Simulation summary

compound; symmetry; method; shear modulus μ [GPa]; elastic modulus [GPa]; Poisson's ratio; ρ [g/cm^3]; bulk modulus [GPa]; Ranganathan–Ostoja-Starzewski anisotropy index
CoLa3Sn; P-1; r2SCAN; 18.1; 47.8; 0.32; 6.82; 42.0; 0.71